{"compound": "Tl2BiSbTe4", "space_group": "P2/m, no. 10", "method": "r2SCAN+rVV10", "density [g/cm³]": 7.63, "energy above competing phases [meV/atom]": 2, "cohesive energy [eV/atom]": 2.80}
{"compound": "ordered Hf0.5Ti0.5N", "space_group": "R-3m, no. 166", "method": "DFT (r2SCAN)", "density [g/cm³]": 9.95, "energy above competing phases [meV/atom]": 41, "cohesive energy [eV/atom]": 7.05, "states at Fermi level [per eV per atom]": 0.39}
{"compound": "HfNiGa", "space_group": "P-62m, no. 189", "method": "DFT (r2SCAN)", "density [g/cm³]": 11.20, "energy above competing phases [meV/atom]": -64, "cohesive energy [eV/atom]": 5.29, "states at Fermi level [per eV per atom]": 0.25}
{"compound": "NaGeN", "space_group": "P63mc", "method": "DFT (r2SCAN)", "density [g/cm³]": 4.30, "energy above competing phases [meV/atom]": 61, "cohesive energy [eV/atom]": 3.48}
{"compound": "Cr2IrB2", "space_group": "Pnnm, no. 58", "method": "DFT (r2SCAN)", "density [g/cm³]": 10.65, "energy above competing phases [meV/atom]": 33, "cohesive energy [eV/atom]": 5.64, "states at Fermi level [per eV per atom]": 0.57}
{"compound": "orthorhombic YFeO3", "space_group": "Pnma", "method": "r2SCAN+U", "density [g/cm³]": 5.67, "energy above competing phases [meV/atom]": -12, "measured": "density 5.667 g/cm³ (perovskite, from unit-cell volume)"}
{"compound": "Zr2MoIn", "space_group": "Fm-3m", "method": "DFT (r2SCAN)", "density [g/cm³]": 8.03, "energy above competing phases [meV/atom]": 103, "cohesive energy [eV/atom]": 5.04, "states at Fermi level [per eV per atom]": 0.57}
{"compound": "Mg3HfCu8", "space_group": "P3m1, no. 156", "method": "DFT (r2SCAN)", "density [g/cm³]": 7.51, "energy above competing phases [meV/atom]": 4, "cohesive energy [eV/atom]": 3.70, "states at Fermi level [per eV per atom]": 0.50}